DFT results

With HSE06, we obtain for a 2D sheet of GeSb2Te4 (R3m) (layer count 1) a computed direct band gap of 0.740 eV.
Calculations on Ir3NiPt2Cu3 (P31m) with PET-OMat-S (machine-learned potential) yield a formation energy per atom of 0.03 eV per atom.
Calculations on ZrTi2N3 (Immm) with LDA (remark: doubtful: it includes the strain energy of another functional's geometry) yield a ZrN–TiN mixing energy (Fm-3m endmembers as reference) of 61.65 meV per atom.
With PBEsol, we obtain for Ag substituting for Pt in Li2PtH4 (I4/mmm) (1/4 substitution) a ΔE_sub of 2.76 eV.
Calculations on ilmenite-type MgSnO3(0001) (R-3) (9.4 Å thick layer) with PBE+D3(BJ) yield an E_vac − E_CBM of 3.05 eV.
Calculations on a neutral W vacancy in WMoN2 (P3m1) (in-plane strain: +1% biaxial, plane: (0001), cell size: 36 atoms, μi = μi(pure element)) with PET-OMAD-S (machine-learned potential) yield an energy of formation of -1.46 eV.
With PBEsol, we obtain for rosiaite-type SrSb2O6(10-11) (3.5 Å thick layer) an ionization potential (IP) of 6.49 eV.
Calculations on Ag2CuAl (I-4m2) with PBE yield a computed bandgap energy of 0.00 eV.
Calculations on the (11-20) surface of GeSi3 (R3m) (7.8 Å film, hydrogen-capped) with HSE06@PBE yield an E_vac − E_CBM of 3.21 eV.
With r²SCAN, we obtain for B19 WIr(100) (Pmma) (8.9 Å thick layer) a work function φ of 5.04 eV.
With PET-OMAD-S (machine-learned potential), we obtain for TiMoC (I-4m2) an atomic volume of 12.6 A^3/atom.
Calculations on Pb2SnGeCl8 (P2/m) with optB88-vdW (remark: doubtful) yield a harmonic mean of the directional hole effective masses of 1.472 m_e.
Calculations on the (100) surface of Fe3Co2Pd (Cmmm) (8.0 Å film) with PBE yield a mean density of states in a window of roughly ±0.2 eV centred on EF of 0.904 states/eV per atom, a spin polarization ratio near the Fermi energy of -68.02 % and a largest on-site spin moment of 3.050 μ_B.
With PET-MAD-S 1.6 (machine-learned potential), we obtain for ZnSiN2 (P3m1) (remark: without LO-TO splitting) a maximum zone-center phonon frequency (no LO-TO splitting) of 1020 cm⁻¹.
With r2SCAN+D4, we obtain for a 2D sheet of Bi5SbTe3Se6 (remark: doubtful) an ionization potential (IP) of 5.56 eV.
Calculations on Cd8Zn4SeS7Te4 (P1) with Stillinger-Weber (force field) yield an isotropic shear modulus μ (Hill approximation) of 31.11 GPa, a VRH-averaged elastic modulus E of 79.80 GPa, a highest zone-center phonon frequency of the computed cell of 409.4 cm⁻¹ and a Cd2ZnSe2Te–Cd2ZnS2Te mixing energy (Cm endmembers as reference) of 0.091 meV per atom.